Simulation summary

r2SCAN run on Cu2Zn3 (space group Fdd2) finished: spectral reflectance R(λ) at 450 nm = 70 %, spectral reflectance R(λ) at 550 nm = 68 %, spectral reflectance R(λ) at 633 nm = 66 %, spectral reflectance R(λ) at 650 nm = 66 %
r2SCAN run on IrCu2Zn2 (space group C2/c) finished: spectral reflectance R(λ) at 450 nm = 52 %, spectral reflectance R(λ) at 550 nm = 56 %, spectral reflectance R(λ) at 633 nm = 63 %, spectral reflectance R(λ) at 650 nm = 63 %
r2SCAN run on orthorhombic MnCoSi (space group Pnma) finished: spectral reflectance R(λ) at 450 nm = 51 %, spectral reflectance R(λ) at 550 nm = 54 %, spectral reflectance R(λ) at 633 nm = 54 %, spectral reflectance R(λ) at 650 nm = 54 %
r2SCAN run on BaAgAu3 (space group Cmcm) finished: spectral reflectance R(λ) at 450 nm = 50 %, spectral reflectance R(λ) at 550 nm = 53 %, spectral reflectance R(λ) at 633 nm = 55 %, spectral reflectance R(λ) at 650 nm = 56 %